First-principles data

low-density amorphous InGaZnO₄ (4.75 g/cm³), Ga atom (neighbours O at 1.79, 1.88 and 1.99 Å; H at 1.56 Å; nearest metal Ga at 3.02 Å; 1.56 Å from the defect) at interstitial H (charge -1; as H on metal; nearest metals Ga at 1.6 Å, Ga at 3.3 Å, Zn at 3.5 Å, Zn at 3.5 Å and Ga at 3.6 Å) / HSE06 ΔSCF on r2SCAN geometries (remark: not checked against measurements; a learned potential made the glass; usually not the lowest form at this charge; includes a lasting rearrangement of the glass; without the cell's charged background, about 0.2 eV higher per unit of positive charge) / Ga 2p binding energy relative to the average for gallium in the defect-free film -0.77 eV
β-Ga₂O₃ (C2/m, monoclinic), C–vacancy complex (C_O–V_O), charge 0, on the Ga site with 4 O at 1.84 to 1.87 Å, the O site with 3 Ga at 1.84 to 1.94 Å and the O site with 4 Ga at 1.87 to 2.07 Å, atom: Ga with 1 C at 1.92 Å and 4 O at 1.93 to 2.15 Å, 1.9 Å from the defect / PBEsol ΔSCF on r2SCAN geometries (remark: such values missed their lab check, which had only other elements) / Ga 2p core-level shift relative to the same site in the perfect crystal -0.47 eV / Ga 2p core-level binding energy shift relative to the average over Ga sites in the perfect crystal -0.54 eV